DFT results

r2SCAN gives Zn$_{16}$AgLa$_2$ [R3m, No. 160] a states at the Fermi level of 0.30 per eV per atom.
r²SCAN+rVV10 predicts that La6Sb3P2Te [C2/m] has a states at the Fermi level of 0.22 per eV per atom.
r2SCAN gives Sn$_2$CoY [Immm, No. 71] a states at the Fermi level of 0.41 per eV per atom.
r2SCAN gives PtPd$_2$LaGe [I4mm, No. 107] a states at the Fermi level of 0.50 per eV per atom.
r2SCAN gives MgTi4S8 [C2/m] a states at the Fermi level of 0.48 per eV per atom.
r2SCAN gives SnPt$_5$ [C2/m, No. 12] a states at the Fermi level of 0.81 per eV per atom.
r2SCAN gives Ag$_3$Pd$_2$La$_3$ [Cmcm, No. 63] a states at the Fermi level of 0.55 per eV per atom.
r2SCAN gives NiRh4Ga3 [R-3m] a states at the Fermi level of 0.50 per eV per atom.
r²SCAN+rVV10 predicts that In$_2$La$_6$NF [Fm$\bar{3}$m, No. 225] has a states at the Fermi level of 0.58 per eV per atom.
r²SCAN+rVV10 predicts that GaAuBr$_5$ [C2/c, No. 15] has a states at the Fermi level of 0.052 per eV per atom.
r2SCAN predicts that MgLi$_7$ [Fm$\bar{3}$m, No. 225] has a states at the Fermi level of 0.50 per eV per atom.
r2SCAN gives Ba2YSnO6 [Fm-3m] a states at the Fermi level of 0.52 per eV per atom.
r2SCAN gives GaPdSc [Pnma, No. 62] a states at the Fermi level of 0.45 per eV per atom.
r2SCAN gives PbOs$_2$Ce$_6$ [C2/m, No. 12] a states at the Fermi level of 1.73 per eV per atom.
r2SCAN predicts that Ti$_4$C$_2$SbTe [P$\bar{6}$m2, No. 187] has a states at the Fermi level of 0.51 per eV per atom.
r2SCAN gives Mg4Pd7Pt [P-1] a states at the Fermi level of 0.41 per eV per atom.
r2SCAN gives Be$_4$RuMn [F$\bar{4}$3m, No. 216] a states at the Fermi level of 0.24 per eV per atom.
r2SCAN predicts that U5Ge4 [P63/mcm] has a states at the Fermi level of 0.85 per eV per atom.
r2SCAN predicts that SnAuPr [P6$_3$mc, No. 186] has a states at the Fermi level of 0.15 per eV per atom.
r2SCAN predicts that Zn$_3$MnZr$_4$ [P4/mmm, No. 123] has a states at the Fermi level of 0.55 per eV per atom.
r2SCAN predicts that Nb2Cr3Ru [P63/mmc] has a states at the Fermi level of 0.98 per eV per atom.
r2SCAN gives GaIr$_2$Ti$_2$Li$_2$Si [P$\bar{4}$m2, No. 115] a states at the Fermi level of 0.93 per eV per atom.
r2SCAN predicts that Ti4Te5S [C2/m] has a states at the Fermi level of 0.39 per eV per atom.
r2SCAN predicts that SnNi$_4$Zr [F$\bar{4}$3m, No. 216] has a states at the Fermi level of 0.83 per eV per atom.